Calculated properties

Q: What does r2SCAN+rVV10 give for monolayer Ga$_2$S$_2$Se in the α-In$_2$Se$_3$ structure with atomic sequence S–Ga–Se–Ga–S from bottom to top (in a form with sixfold metals and the middle anion off-centre, on its own relaxed lattice) (remark: not checked against measurements)?
A: The total energy minus that of the polar structure is 115.18 meV per 5-atom cell.

Task: estimate the r2SCAN+rVV10 result for an α-In$_2$Se$_3$-type monolayer of Al$_2$SSe$_2$ (S-Al-Se-Al-Se from the bottom) (polar form taken as the one with the 4-coordinated metal below, here a different polar stacking, AbBaC, on its own optimized lattice) (remark: not checked against measurements).
Answer: total energy minus that of the polar structure -4.96 meV per 5-atom cell